DFT results

SG4 predicts that Na2RbCs3P2 (space group No. 156) has an E_f of -0.18 eV per atom. PBEsol predicts that ZrRuZnIn (space group F-43m) (remark: without LO-TO splitting) has an ω_max(Γ) of 198 1/cm. PBEsol predicts that AlFeRuHf (space group No. 216) has a density of states N(E) averaged over approximately E_F ± 0.2 eV of 0.973 states/eV per atom, a ⟨v_F⟩ of 2.502 10⁵ m/s, a degree of spin polarisation around E_F of -59.43 %, a Hill shear modulus of 92.14 GPa, an E_VRH of 238.8 GPa and a single-crystal elastic constant C11 of 312.2 GPa. r2SCAN predicts that GaInZn4O7 (space group No. 194) (+3% uniaxial deformation along [1-100]) has an energy relative to the unstrained structure of 4.873 meV per atom and an axial stress under uniaxial loading (tensile positive) of 4.513 GPa.